V_Si near the 4H-SiC/SiO$_2$ interface, SiO$_2$ on both polar faces, 6.4 Å from the SiO$_2$/4H-SiC(000$\bar{1}$) interface (C face, interface 2), on the SiC side, site bonded to 4 C | HSE (remark: one site in one model; the defect moves or rebonds away from this site; a broken-symmetry spin state; this method missed its lab check) | effective correlation energy U (charge +1): 0.82 eV | effective correlation energy U (charge 0): -0.02 eV | effective correlation energy U (charge -1): 0.31 eV
diamond cubic elemental silicon, interstitial osmium atom, charge -1, spin 1/2, about D2d symmetry, nucleus: Si with 4 Si at 2.35 to 2.36 Å, 4.49 Å from the atom with the most spin, mean of 8 alike | DD-PBE0 on HSE06 geometries (remark: the isotropic part lacks core polarization) | isotropic ²⁹Si hyperfine coupling a: -20.2 MHz | axial ²⁹Si hyperfine coupling b (A∥ = a + 2b): -1.27 MHz
decomposition of surface-bound Al(CH$_3$CH(CH$_2$)CH$_3$)I to adsorbed Al(CH$_3$CH(CH$_2$)CH$_3$) and an adsorbed iodine atom on the aluminum-terminated (110) face of γ-TiAl | rev-vdW-DF2 (remark: this method missed its lab check) | activation barrier from the adsorbed reactant: 0.04 eV
Ge2O≡Si• center near the interface of HfO$_2$/SiO$_2$ with Si$_{0.75}$Ge$_{0.25}$(001) coherently strained to Si, 0.4 Å into the Si0.75Ge0.25 from interface 4, the lower (001) face of Si0.75Ge0.25 against SiO2, total charge 0, reaction: Si-F + H2O → Si-OH + HF | r2SCAN + transition-state theory with a kT/h prefactor (remark: one path at one site in one model; not checked against measurements) | log10 of the zero-point-corrected forward rate per second (at 125 °C): -16.9 | log10 of the zero-point-corrected forward rate per second (at 400 °C): -4.5 | log10 of the zero-point-corrected reverse rate per second (at 125 °C): 8.9 | log10 of the zero-point-corrected reverse rate per second (at 400 °C): 10.8